Crystal  Case  Method  Remark  C_Q(²H) [MHz]  Quadrupolar asymmetry parameter ηQ
amorphous Ga-Zn-O with Ga:Zn = 5:1  H atom (of a hydroxyl; nearest O at 0.969 and 2.42 Å; its O has Ga at 1.90 Å (which has 4 O), Ga at 1.90 Å (4 O)) at interstitial H (charge +1; as a hydroxyl; nearest metals Ga at 2.5 Å, Ga at 2.5 Å, Ga at 2.8 Å, Zn at 3.1 Å and Zn at 3.3 Å)  LAK on r2SCAN geometries  such values missed their lab check, which had only other elements; a learned potential made the glass  0.284  0.09